First-principles data

Sr₂PdZn (space group R3m), neutral zinc interstitial, 28-site supercell by vdW-DF2 => D(E) averaged from about 0.4 eV below to about 0.4 eV above E_F 0.639 states/eV per atom
Hf₂AsP (space group R3m), neutral carbon at an interstitial site, 52-site supercell by HSE06 => D(E) averaged from about 0.4 eV below to about 0.4 eV above E_F 0.148 states/eV per atom
CoSi4 (space group I4/mmm), Zn substituting for Co, 1 in 5 by AM05 => D(E) averaged from about 0.4 eV below to about 0.4 eV above E_F 0.356 states/eV per atom
SrCu (space group Pnma) by r2SCAN+SOC => D(E) averaged from about 0.4 eV below to about 0.4 eV above E_F 0.539 states/eV per atom